Benchmark for dravite (NaMg3Al6Si6O18(BO3)3(OH)4)

### Density
| source | value | notes |
|---|---|---|
| r2SCAN meta-GGA | 3.01 g/cm³ | calculated |
| measured | 3.05 g/cm³ | dravite |
| measured | 3.018 g/cm³ | dravite, calculated from unit cell, X-ray |